- tetragonal Cs₂EuI₂Cl₂ [No. 139]: r2SCAN+rVV10 N_v at 300 K 8.1e+20 per cm³, separation of the two highest valence bands in the VBM spin channel 0.00 eV
- monoclinic K₃AcNp₂Te₆ [No. 12]: r2SCAN+rVV10 N_v at 300 K 1.3e+19 per cm³, separation of the two highest valence bands in the VBM spin channel 0.11 eV, energy distance to the opposite-spin VBM 0.92 eV
- trigonal KLiRhF₆ [No. 149]: r²SCAN N_v at 300 K 1.2e+21 per cm³, separation of the two highest valence bands in the VBM spin channel 0.01 eV, energy distance to the opposite-spin VBM 0.35 eV
- Co2(PO4)Cl [C2/c]: r2SCAN+U N_v at 300 K 1.4e+20 per cm³, separation of the two highest valence bands in the VBM spin channel 0.04 eV, energy distance to the opposite-spin VBM 0.09 eV
- trigonal LiAgPuF₆ [No. 163]: r²SCAN N_v at 300 K 9.4e+20 per cm³, separation of the two highest valence bands in the VBM spin channel 0.00 eV, energy distance to the opposite-spin VBM 0.12 eV
- rhombohedral ThPuBr₆ [No. 148]: r2SCAN+rVV10 N_v at 300 K 1.5e+21 per cm³, separation of the two highest valence bands in the VBM spin channel 0.00 eV
- monoclinic LiMoP₂O₇ [No. 4]: r2SCAN+U N_v at 300 K 1.1e+21 per cm³, separation of the two highest valence bands in the VBM spin channel 0.00 eV, energy distance to the opposite-spin VBM 1.55 eV
- cubic Rb₆MnCl₈ [No. 225]: r2SCAN+U+rVV10 N_v at 300 K 1.3e+21 per cm³, separation of the two highest valence bands in the VBM spin channel 0.00 eV, energy distance to the opposite-spin VBM 0.92 eV
- tetragonal CaMg₃₀MnO₃₂ [No. 123]: r2SCAN+U N_v at 300 K 5.6e+20 per cm³, separation of the two highest valence bands in the VBM spin channel 0.08 eV, energy distance to the opposite-spin VBM 1.91 eV
- rhombohedral In₂GaNpBr₆ [No. 146]: r2SCAN+rVV10 N_v at 300 K 6.5e+20 per cm³, separation of the two highest valence bands in the VBM spin channel 0.08 eV, energy distance to the opposite-spin VBM 0.79 eV
- triclinic CrB₆H₁₆ [No. 2]: r2SCAN+rVV10 N_v at 300 K 5.3e+20 per cm³, separation of the two highest valence bands in the VBM spin channel 1.06 eV, energy distance to the opposite-spin VBM 2.36 eV
- K3EuSi3O8(OH)2 [Pnma]: r²SCAN N_v at 300 K 5.7e+20 per cm³, separation of the two highest valence bands in the VBM spin channel 0.00 eV, energy distance to the opposite-spin VBM 0.76 eV
- NiPu2O8 [C2/m]: r²SCAN N_v at 300 K 5.8e+19 per cm³, separation of the two highest valence bands in the VBM spin channel 0.28 eV, energy distance to the opposite-spin VBM 0.23 eV
- rhombohedral CoRh₂TiO₆ [No. 146]: r2SCAN+U N_v at 300 K 1.5e+20 per cm³, separation of the two highest valence bands in the VBM spin channel 0.00 eV, energy distance to the opposite-spin VBM 0.07 eV
- orthorhombic PbMnO(BO₃) [No. 62]: r2SCAN+U N_v at 300 K 2.4e+19 per cm³, separation of the two highest valence bands in the VBM spin channel 0.64 eV, energy distance to the opposite-spin VBM 1.43 eV
- monoclinic TiTaO₄ [No. 7]: r2SCAN+U N_v at 300 K 2.9e+20 per cm³, separation of the two highest valence bands in the VBM spin channel 0.00 eV, energy distance to the opposite-spin VBM 2.75 eV
- monoclinic TiP₃O₉ [No. 9]: r2SCAN+U N_v at 300 K 1e+21 per cm³, separation of the two highest valence bands in the VBM spin channel 0.00 eV, energy distance to the opposite-spin VBM 2.88 eV
- Li3Ce3PaS8 [R-3m]: r²SCAN N_v at 300 K 4.4e+20 per cm³, separation of the two highest valence bands in the VBM spin channel 0.35 eV, energy distance to the opposite-spin VBM 2.31 eV
- monoclinic LaMgCrSnO₆ [No. 7]: r2SCAN+U N_v at 300 K 9.6e+19 per cm³, separation of the two highest valence bands in the VBM spin channel 0.00 eV, energy distance to the opposite-spin VBM 1.23 eV
- CsKNbCl6 [P-31c]: r2SCAN+rVV10 N_v at 300 K 3.4e+20 per cm³, separation of the two highest valence bands in the VBM spin channel 0.00 eV, energy distance to the opposite-spin VBM 2.53 eV
- rhombohedral Na₃PaPu₃Se₈ [No. 166]: r2SCAN+rVV10 N_v at 300 K 5e+20 per cm³, separation of the two highest valence bands in the VBM spin channel 0.60 eV, energy distance to the opposite-spin VBM 1.86 eV
- triclinic C₁₁H₁₅CuN₃O₅ [No. 2]: r2SCAN+rVV10 N_v at 300 K 1.1e+21 per cm³, separation of the two highest valence bands in the VBM spin channel 0.00 eV, energy distance to the opposite-spin VBM 0.00 eV
- triclinic Li₂CaMnCl₈ [No. 2]: r2SCAN+U+rVV10 N_v at 300 K 2.6e+20 per cm³, separation of the two highest valence bands in the VBM spin channel 0.03 eV, energy distance to the opposite-spin VBM 0.04 eV
- rhombohedral Ca₂MnNpO₆ [No. 148]: r2SCAN+U N_v at 300 K 1.6e+20 per cm³, separation of the two highest valence bands in the VBM spin channel 0.10 eV, energy distance to the opposite-spin VBM 1.78 eV
- tetragonal Cs₂EuBr₄ [No. 139]: r2SCAN+rVV10 N_v at 300 K 1.9e+21 per cm³, separation of the two highest valence bands in the VBM spin channel 0.00 eV
- PaPu2O8 [P1]: r²SCAN N_v at 300 K 7.5e+20 per cm³, separation of the two highest valence bands in the VBM spin channel 0.12 eV, energy distance to the opposite-spin VBM 0.78 eV
- monoclinic LiCa₂NpSe₄ [No. 10]: r2SCAN+rVV10 N_v at 300 K 4.5e+19 per cm³, separation of the two highest valence bands in the VBM spin channel 0.03 eV, energy distance to the opposite-spin VBM 1.29 eV
- monoclinic Ca₄Ni₃CoSi₈O₂₄ [No. 3]: r2SCAN+U N_v at 300 K 5.9e+20 per cm³, separation of the two highest valence bands in the VBM spin channel 0.00 eV, energy distance to the opposite-spin VBM 0.38 eV
- cubic NbSBr [No. 216]: r²SCAN N_v at 300 K 8.5e+20 per cm³, separation of the two highest valence bands in the VBM spin channel 0.03 eV, energy distance to the opposite-spin VBM 0.36 eV
- monoclinic V(CO₃)₂ [No. 15]: r2SCAN+U N_v at 300 K 1.2e+20 per cm³, separation of the two highest valence bands in the VBM spin channel 0.00 eV, energy distance to the opposite-spin VBM 0.76 eV
- K2LiNp3S8 [P1]: r2SCAN+rVV10 N_v at 300 K 9.7e+19 per cm³, separation of the two highest valence bands in the VBM spin channel 0.01 eV, energy distance to the opposite-spin VBM 0.76 eV
- Cs4RbPu3O12 [I4/mmm]: r²SCAN N_v at 300 K 1.8e+20 per cm³, separation of the two highest valence bands in the VBM spin channel 0.01 eV, energy distance to the opposite-spin VBM 0.69 eV